First-principles data

hydroxylated monoclinic HfO2(001), with 7.6 bridging OH per nm², surface O atom (bonded to 2 Hf, and to Hf of the adsorbate; 0.5 Å below the adsorbate-free surface's top heavy atom; one of 2 alike) beside the adsorbed product of the step O-H* + (O)2HfCl2* → (O)3HfCl* + HCl (earlier: HfCl4 binds at O-H and loses Cl as HCl, then the grafted group loses Cl as HCl to another O-H), coverage 0.95 per nm²; r²SCAN on r²SCAN+rVV10 geometries (remark: the product may have lower forms); Bader charge of O (ground state) -1.30 e; Bader charge of O (with the core hole, counting its charge) -0.78 e; range of the initial-state O 1s shifts over the like atoms (highest less lowest) 0.21 eV